First-principles data

clean Pt(111) single-crystal surface, ordered monolayer of the phosphonic acid C12H27O3P (R-PO(OH)2 → RPO3H* + ½ H2, R = dodecyl), 3.75 molecules/nm², 1 per cell by rev-vdW-DF2 (remark: this kind of calculation missed its lab check; such changes were mostly too negative) -> work function shift ΔΦ on coating -1.80 eV
bare ZrN(100), ordered monolayer of the thiol C6H6S (R-SH → RS* + ½ H2, R = phenyl), 3.82 molecules per nm², 2 per cell by r2SCAN+rVV10 on rev-vdW-DF2 geometries (remark: this kind of calculation missed its lab check; such changes were mostly too negative) -> work function shift ΔΦ on coating 1.13 eV
bare monoclinic HfO2(001), ordered monolayer of the carboxylic acid C8H8O2 (R-COOH → RCOO* + H*, R = benzyl, H* on a surface anion), 3.79 molecules per nm², 2 per cell by optB88-vdW on rev-vdW-DF2 geometries (remark: this kind of calculation missed its lab check; such changes were mostly too negative; the surface may rebuild to a lower form; includes a rearrangement of the surface) -> ΔWF upon coating (vacuum-level offset, band bending not included) -1.64 eV
clean Rh(111) single-crystal surface, ordered monolayer of the phosphonic acid C10H6F17O3P (R-PO(OH)2 → RPO3* + H2, R = 1H,1H,2H,2H-perfluorodecyl), 2.3 molecules/nm², 1 per cell by optB88-vdW on rev-vdW-DF2 geometries (remark: this kind of calculation missed its lab check; such changes were mostly too negative; noisy by about 0.05 eV) -> work function shift ΔΦ on coating 0.46 eV